Calculated properties

Calculations on an atomically thin sheet of NiCoO4 (space group P2/m, No. 10) (3 layers) with LDA yield a WF of 8.07 eV. With SevenNet-l3i5 (machine-learned potential), we obtain for a neutral vacant germanium site in GeTiO4 (space group F-43m, No. 216) (24-atom cell, from the pure elements) a defect formation energy of 12.33 eV. Calculations on Br substituting for S (site 2 of 4) in WMoSe2S2 (space group P3m1) (1 in 12) with rVV10 yield a theoretical energy of the lowest unoccupied state relative to the highest occupied state of 0.000 eV. Calculations on phosphorus substituting for silicon (next to 3 Si and 1 Sn) in SnSi3 (space group R3m, No. 160) (under +3% of biaxial strain in the (0001) plane ({111} on the underlying cubic axes), 1 in 21) with PBE0 (remark: doubtful) yield a net μ_spin per cell of 0.249 μB and a largest local magnetic moment (spin contribution) of 0.010 μB. With r2SCAN, we obtain for AlIn5As6 (space group P1, No. 1) a length of lattice vector a of 4.263 Å, a unit-cell edge length b of 8.531 Å and a c lattice constant of 9.543 Å. With r2SCAN+D3(BJ), we obtain for Zn2Ge2AsP3 (space group C2, No. 5) a theoretical Eg of 1.35 eV. With PBEsol, we obtain for NbZrP (space group Pnma, No. 62) a theoretical Eg of 0.00 eV. With PBEsol, we obtain for Ge3Si3N8 (space group Pm, No. 6) a V/N of 11.5 A^3/atom. With revPBE, we obtain for the (001) surface of eta-AuSn4 (space group Ccce) (6.7 Å film) a density of states within about 0.2 eV of the Fermi energy of 0.559 states/eV per atom. Calculations on the (11-20) surface of wurtzite AlAs (space group P63mc) (8.1 Å film) with PBE yield a theoretical Eg of 1.74 eV. Measurements on bulk AlAs (F-43m) find a band gap of 2.17 eV (300 K, indirect). Calculations on a neutral vacant oxygen site (next to 3 Al) in sillimanite (Al2SiO5) (32-atom cell, from the pure elements) with LAK (remark: doubtful: it includes the strain energy of another functional's geometry) yield a defect formation energy of 7.21 eV. Calculations on niobium substituting for molybdenum (site 1 of 2) in MoSiC2 (space group P3m1, No. 156) (1 in 8) with MACE-MPA-0 (machine-learned potential) yield a substitutional energy of -0.63 eV. With PBE, we obtain for Ge4SSeTe2 (010) (space group Cm, No. 8) (10.0 Å film) a conduction band minimum below the vacuum level of 4.00 eV. Calculations on Mn substituting for Zn (site 3 of 3) in Mg2Zn3O5 (space group Cm) (1 in 9) with PBEsol+U yield a net μ_spin per cell of 5 μB and a largest local magnetic moment (spin contribution) of 4.589 μB. With r2SCAN+D4, we obtain for Sb substituting for S (next to 3 In) in rhombohedral ZnIn2S4 (space group R3m) (25% Sb) (remark: doubtful) a net μ_spin per cell of 0.306 μB and a largest local magnetic moment (spin contribution) of 0.123 μB. Calculations on the (110) surface of TaRuCoAl (space group P4mm) (8.8 Å film) with PBE yield a surface energy σ of 1.90 J m-2. With PBEsol, we obtain for palladium substituting for platinum in orthorhombic PtSi (space group Pnma, No. 62) (under -2% of biaxial strain in the (001) plane, 25% Pd) a density of states within about 0.4 eV of the Fermi energy of 0.258 states/eV per atom. With LDA, we obtain for a sheet of SnSb2Te4 (space group R-3m) (1 layer) a VBM depth below vacuum of 5.15 eV. Calculations on a neutral vacant tungsten site in WO3 (space group P4/mmm, No. 123) (under -0.5% of biaxial strain in the (001) plane, 32-atom cell, W-rich) with PBE (remark: doubtful: it includes the strain energy of another functional's geometry) yield a defect formation energy of 16.39 eV. With PBEsol, we obtain for Ge2Sb2Se5 (010) (space group Cm, No. 8) (11.2 Å film) a VBM depth below vacuum of 4.49 eV. With WC, we obtain for rock-salt SrTe (space group Fm-3m, No. 225) a polycrystalline longitudinal elastic wave velocity vl of 3.631 km s⁻¹, a transverse elastic wave velocity in the polycrystal of 2.099 km s⁻¹ and a Debye temperature (elastic) of 209.9 K. Calculations on PbS (11-20) (space group P63mc, No. 186) (8.2 Å film) with PET-OMat-S (machine-learned potential) yield a surface energy σ of 0.27 J m-2. Calculations on the (0001) surface of 4H-Ag (space group P63/mmc) (16.3 Å film) with PBE yield a WF of 4.46 eV. In the lab, Ag (Fm-3m) shows a work function of 4.64 eV. With PBEsol, we obtain for chlorine substituting for sulfur (next to 3 Cd and 3 Mg) in ZnCdMg2S4 (space group R-3m, No. 166) (25% Cl) (remark: doubtful) a net μ_spin per cell of 0.250 μB and a largest local magnetic moment (spin contribution) of 0.063 μB.